* rocksalt-structured Al0.83Sc0.17N with substitutional La at a cation fraction of 8.33%, zero stress, one Al36Sc8La4N48 special quasirandom structure (SQS): DFT-LDA (remark: the same calculation in HSE06 missed its lab check) calculated band gap E_g (counting any defect levels) 1.1 eV
* amorphous In-Zn-O with In:Zn = 1:3, O atom (of a hydroxyl; neighbours Zn at 1.97 Å (which has 5 O), In at 2.10 Å (6 O); H at 1.011 Å; 1.01 Å from the defect) at interstitial H (charge +1; as a hydroxyl; nearest metals Zn at 2.3 Å, In at 2.5 Å, Zn at 2.7 Å, Zn at 2.7 Å and Zn at 2.8 Å), spectral broadening 1 eV, measured ZnO peak used as the energy calibration standard: r2SCAN with half a core hole (remark: such values missed their lab check; a learned potential made the glass; includes a lasting rearrangement of the glass) O K-edge absorption onset at a cross section of 0.25 Mb 532.84 eV, center of gravity of the O K-edge absorption from 528 to 548 eV 540.12 eV, O K-edge XANES peak energy (peak 1 of 2) 537.1 eV, energy position of oxygen K-edge XANES peak 2 of 2 540.7 eV
* wurtzite-structure GaN containing 16.7 at.% calcium and 16.7 at.% titanium relative to total cations, (0001) film, ε_xx = ε_yy = 0%, single SQS cell (Ga32Ca8Ti8N48), single ferroelectric domain: r²SCAN (remark: not checked against measurements) piezoelectric stress constant e33 1.05 C m⁻², piezoelectric stress constant e31 -0.45 C m⁻², piezoelectric stress constant e15 -0.25 C m⁻², thin-film piezoelectric stress constant e31,f (clamped) -0.92 C m⁻²
* monoclinic As2Te3, C_i defect: r2SCAN+rVV10 with HSE06 band edges (remark: a charge may not be stable; a lower state may be missing; unreliable, as a larger cell changes the relaxation energy greatly; this method missed its lab check on levels) relaxation energy E_rel (electron capture, initial charge +2) 0.18 eV
* CoCl2* + SiCl3* → CoCl* + SiCl4* step on the (111) surface of CoSi2 with Si termination: RPBE//rev-vdW-DF2 (remark: further bonds break past the saddle) ΔE‡ from the separately adsorbed reactants 1.22 eV
* α-SiO2(0001) (quartz) with 9.7 geminal Si–OH groups per nm², N atom (in a molecule with no bond to the surface; bonded to 2 H and 2 C; donating 2 H bonds to O) of intact adsorbed HNMe2, areal coverage of 0.70 per square nanometer: PBEsol ΔSCF on r2SCAN+rVV10 geometries (remark: not checked against measurements) core-level N 1s binding-energy shift (relative to N bonded to H and 2 C in gaseous HNMe2) 1.78 eV
* 4H-SiC, B_C defect, 4H polytype, charge 0, spin 1/2, on the quasi-cubic site of C, about C1 symmetry, nucleus: Si with 3 C at 1.87 to 1.91 Å and 1 B at 1.97 Å, 1.97 Å from the atom with the most spin: DD-PBE0 on HSE06 geometries Voronoi atomic spin population ρ 0.066 electrons
* [SiO(C2H3NO2)(OH)2]2- in aqueous media, tetrahedral, singlet, ligand bound by 1 O on N; ligand, in any protonation state: acetohydroxamate: B3LYP-D4/C-PCM with no outer waters harmonic wavenumber of the highest-frequency mode 3820 cm⁻¹
* Si2H6 adsorbed on Si-terminated C54-TiSi2(111) precovered with 8.8 Br per nm², 1.36 nm² cell: optB88-vdW//rev-vdW-DF2 (remark: the same calculation in rev-vdW-DF2 missed its lab check on clean surfaces; the surface itself rearranges; the layer has a lower arrangement that the search missed; may include a further rebuilding of the surface; the layer is metastable) adsorption energy, with more negative values meaning stronger binding -0.43 eV
* *MoO2Cl2 → *MoO2Cl + *Cl on Mo(110) predosed with chlorine to 8.0 atoms nm⁻², in-plane cell area 1.12 nm²: harmonic transition-state theory on rev-vdW-DF2 (remark: this method missed its lab check on clean surfaces' barriers; the layer rearranges into a higher form than its reference, and a lower one may exist; may be too fast, as any rise to the separated fragments isn't counted) log₁₀ of the forward rate constant k_f (s⁻¹) at 200 °C 7.7, log₁₀ of the forward rate constant k_f (s⁻¹) at 300 °C 8.6, log₁₀ of the forward rate constant k_f (s⁻¹) at 400 °C 9.2, log10 of the reactive uptake coefficient at 300 °C, excluding site blocking by the layer 0.0
* La2O3 glass, reaction La-O + HF → La-F + H-O of one molecule with one La-O bond, search over bonds of this kind, lowest result: PBE0-D3(BJ) on r2SCAN+rVV10 geometries (remark: the same calculation in r2SCAN+rVV10 missed its lab check on reaction energies; a learned potential made the glass; the search is unsure in glasses with a metal; the attacked bond doesn't fully break) ΔE_rxn (vs. free molecule + empty glass, negative = favourable) -3.13 eV
* gas-phase dissociative ionization e⁻ + Ru(PhEt)(dmbd) → Ru(PhEt)⁺ + dmbd + 2 e⁻, PhEt: ethylbenzene, dmbd: 2,3-dimethylbutadiene: r2SCAN-D4//ωB97X-D3(BJ) (remark: not checked against measurements) E_th (thermochemical, 0 K) 9.90 eV
* the intermediate in the aqueous cleavage of the Si-Si bond of Si(OH)3-SiH3 (a cluster model of silicon) by HF, 6 further explicit waters, etchant at 1 mol/L, associative path; at this point: adduct: B3LYP-D4/C-PCM interatomic distance r(Si-Si) for the bond to the departing group 2.353 Å, new Si–F bond length 1.789 Å, angle between the newly formed bond and the leaving-group bond 86 deg
* a Si dangling bond (backed by two Si and one O) near the interface of HfO2/SiO2 on Si(001), 0.5 Å into the Si from interface 4, the lower (001) face of Si against SiO2, total charge 0, reaction: Si-H → bare Si + H on a nearby anion: HSE06 + transition-state theory with a kT/h prefactor (remark: one path at one site in one model; this method missed its lab check) log10(k_f/s⁻¹) with zero-point energy correction at 125 °C -20.2, log10(k_f/s⁻¹) with zero-point energy correction at 400 °C -6.4
* gas-phase dissociative ionization e⁻ + Si(NMe2)(OMe)2 → Si(NMe2)(OMe) + OCH3⁺ (rearranged) + 2 e⁻: B2GP-PLYP-D3(BJ)//ωB97X-D3(BJ) (remark: not checked against measurements) E_th (thermochemical, 0 K) 9.95 eV
* gas-phase dissociative ionization e⁻ + CoCl2(NMe3) → CoCl2⁺ + NMe3 + 2 e⁻: r2SCAN-D4//ωB97X-D3(BJ) (remark: not checked against measurements) E_th (thermochemical, 0 K) 11.29 eV